When Rb2NiPbO4 [P2/m] is calculated with HSE06, the highest spin magnetic moment among all atomic sites is 1.755 Bohr magnetons.